DFT results

At the GGA-PBEsol level, Na2Be5Zn3P6 [Cm] (remark: doubtful: the gap is so narrow that the bands may be crossed or inverted) shows a calculated band-gap energy of 0.06 eV.
At the GGA-PBEsol level, SnSO5 [C2/c, #15] shows a calculated band-gap energy of 2.98 eV.
At the GGA-PBEsol level, FeV4Ge3 [I4/mcm, #140] shows a calculated band-gap energy of 0.00 eV.
At the r2SCAN meta-GGA level, the (001) surface of SrBiAs [Cmcm] (10.8 Å film) shows a calculated band-gap energy of 0.00 eV.